First-principles data

Mo (110), bare, inhibitor layer of aniline (bound by aniline → C6H6N* + ½ H2), 1.54 nm² supercell, coverage of 0.7 molecules/nm² by r²SCAN+rVV10 → work function 4.17 eV
Al [Fm-3m], free-standing (100) slab, 0.8 nm thick,, 4 monolayers by PBEsol on rescaled r²SCAN geometries (remark: this method missed its lab check on elements' work functions) → work function 4.34 eV
initially bare Cu(110), after adsorbing 5.6 O per nm², 0.72 nm² cell by RPBE//r²SCAN+rVV10 (remark: a rebuilt layer, which a real surface needn't reach; r2SCAN+rVV10 missed its lab check on level shifts) → work function 4.46 eV, change in work function from the unmodified surface 0.17 eV
NH* on Ru(10-11), slab cell with a surface area of 0.93 nm² by rev-vdW-DF2 → work function (9.7 per nm²) 2.78 eV, mean Bader charge per adsorbate (9.7 per nm²) -0.66 e, work function (10.8 per nm²) 2.57 eV, mean Bader charge per adsorbate (10.8 per nm²) -0.66 e, work function (11.9 per nm²) 2.81 eV, mean Bader charge per adsorbate (11.9 per nm²) -0.64 e
an adlayer of CH3C on Ni(111), 0.85 nm² cell by rev-vdW-DF2 → work function (9.4 per nm²) 3.20 eV, mean Bader charge per adsorbate (9.4 per nm²) -0.35 e, work function (10.6 per nm²) 3.10 eV, mean Bader charge per adsorbate (10.6 per nm²) -0.35 e
Cl/NiSi(010) (coverage 0.9 atoms nm⁻², clean starting surface, Pnma cell with b shortest), 1.13 nm² slab cell by RPBE//r²SCAN+rVV10 (remark: the starting surface has a lower form) → work function 4.72 eV, change in work function from the unmodified surface 0.17 eV
clean TiN(100) surface after uptake of 2.8 F atoms/nm², 0.71 nm² slab cell by r²SCAN+rVV10 → work function 4.46 eV, change in work function from the unmodified surface 1.66 eV
CH3O-covered Al/Ni-terminated NiAl(110), slab cell with a surface area of 0.94 nm² by rev-vdW-DF2 → work function (5.3 per nm²) 2.89 eV, mean Bader charge per adsorbate (5.3 per nm²) -0.90 e, work function (6.4 per nm²) 2.70 eV, mean Bader charge per adsorbate (6.4 per nm²) -0.90 e, work function (7.5 per nm²) 2.84 eV, mean Bader charge per adsorbate (7.5 per nm²) -0.88 e
adlayer of acac on Ir(111), 1.03 nm² cell, acac: acetylacetonate by rev-vdW-DF2 (remark: at best metastable in rev-vdW-DF2; a forced packing, past saturation) → work function (4.8 per nm²) 4.04 eV, mean Bader charge per adsorbate (4.8 per nm²) -0.53 e
an adlayer of NH on Co/Si-terminated CoSi2(110), 1.21 nm² cell by rev-vdW-DF2 (remark: the surface itself rearranges; a structure isn't fully relaxed; may be far too high, as forms that rebuild the surface were set aside) → work function (14.8 per nm²) 2.60 eV, mean Bader charge per adsorbate (14.8 per nm²) -1.46 e
CH3C-covered Al/Ir-terminated IrAl(110), slab cell with a surface area of 1.02 nm² by rev-vdW-DF2 (remark: lies above a mixture of thinner and denser layers in rev-vdW-DF2) → work function (8.8 per nm²) 3.61 eV, mean Bader charge per adsorbate (8.8 per nm²) -0.81 e
atomic Nb adlayer on Si-terminated NbSi2(10-12), slab cell with a surface area of 1.53 nm² by rev-vdW-DF2 (remark: the surface itself rearranges; may be far too high, as forms that rebuild the surface were set aside) → work function (6.5 per nm²) 4.03 eV, mean Bader charge per adsorbate (6.5 per nm²) 0.55 e, work function (7.8 per nm²) 4.01 eV, mean Bader charge per adsorbate (7.8 per nm²) 0.47 e
CoAl [Pm-3m], free-standing (110) slab, 0.8 nm thick,, 4 layers of atoms, upper face decorated with ordered oxygen adatoms at an areal density of 8.9 nm⁻² by r²SCAN on rescaled PBEsol geometries (remark: this method missed its lab check on elements' work functions) → work function (mean of the top and bottom faces) 5.39 eV
an adlayer of Cp on Mo/Si-terminated tetragonal MoSi2(110), 1.25 nm² cell by rev-vdW-DF2 → work function (3.2 per nm²) 4.00 eV, mean Bader charge per adsorbate (3.2 per nm²) -0.79 e, work function (4.0 per nm²) 4.61 eV, mean Bader charge per adsorbate (4.0 per nm²) -0.54 e, work function (4.8 per nm²) 4.68 eV, mean Bader charge per adsorbate (4.8 per nm²) -0.50 e
an adlayer of CH3O on Al-terminated γ-TiAl(110), 1.37 nm² cell by rev-vdW-DF2 → work function (0.7 per nm²) 3.94 eV, mean Bader charge per adsorbate (0.7 per nm²) -0.97 e, work function (2.9 per nm²) 3.23 eV, mean Bader charge per adsorbate (2.9 per nm²) -0.92 e, work function (4.4 per nm²) 2.88 eV, mean Bader charge per adsorbate (4.4 per nm²) -0.93 e
initially bare Ag(111), after adsorbing 10.4 Cl per nm², 0.86 nm² cell by r²SCAN+rVV10 (remark: a rebuilt layer, which a real surface needn't reach; this method missed its lab check on level shifts) → work function 5.69 eV, change in work function from the unmodified surface 1.19 eV